Calculated properties

| crystal | symmetry | method | result |
|---|---|---|---|
| palladium platinum boride PdPt₂B | No. 62 | r2SCAN | states at the Fermi level per eV per atom of its element (Pd 4d) 0.34; states at the Fermi level per eV per atom of its element (Pt 5d) 0.38; states at the Fermi level per eV per atom of its element (B 2p) 0.18 |
| molybdenum aluminum germanide MoAlGe | No. 153 | r2SCAN | interband ε2 (0.5 eV) 21; interband ε2 (0.75 eV) 11; interband ε2 (1 eV) 18; interband ε2 (1.25 eV) 15; interband ε2 (1.5 eV) 18; interband ε2 (2 eV) 15 |